Calculated properties

HSE06 run on wurtzite GaN [P63mc], Sc_Ga–Vac_N, charge +2, spin 1/2, about Cs symmetry, nucleus: Ga with 4 N at 1.93 to 2.00 Å, 5.52 Å from the atom with the most spin, mean of 2 alike finished: nuclear quadrupole coupling constant (NQCC) of gallium-69 = 15.3 MHz, EFG asymmetry parameter η = 0.43, spin-up minus spin-down electron count in the atom's Voronoi cell = 0.004 electrons, Ns↑ − Ns↓ in the atom's PAW sphere = 0.002 electrons, integrated p spin density inside the atomic PAW sphere = 0.003 electrons, Nd↑ − Nd↓ in the atom's PAW sphere = 0.001 electrons